GW (G0W0 from r²SCAN) predicts that AlF5Mn in #63 has a computed max. energy gap near E_F of 7.577 eV and a computed E_gap (HOMO-LUMO) of 7.577 eV.

DFT-PBEsol gives the (11-20) facet of GeIrLa in #194 (6.4 Å film) a surface energy of 1.48 J/m2.

BEEF-vdW predicts that copper zinc tin sulfide in #82 (remark: doubtful) has a computed max. energy gap near E_F of 0.693 eV.

DFT-HSE06 gives the (001) surface of Rh2MoO6 in P42/mnm (13.5 Å film) (remark: doubtful: it includes the strain energy of another functional's geometry) a surface energy of 1.55 J/m2.

AM05 predicts that a film, in (110) orientation, of CuRuZn2 (about 8 Å thick, with Ni for the outermost Cu) has a density of states within about 0.2 eV of the Fermi energy of 0.983 states/eV per atom.

rMS-RPBEl gives Bi_Te (next to 3 Hg and 1 Zn) in Hg2MgTe4Zn in #160 (1 in 16) (remark: doubtful: the moment doesn't fit the electron count, so bands are partly filled on this k-mesh) a total spin magnetic moment of the cell of 0.556 μ_B and a maximum local spin moment of 0.097 μ_B.

DFT-r2SCAN predicts that the (100) facet of BaBiHMg in #129 (7.1 Å film) has an ionisation energy of 3.52 eV.

DFT-PBEsol gives CaPb in #123 (remark: doubtful) a mean magnitude of the group velocity on the Fermi surface of 9.240 10⁵ m/s.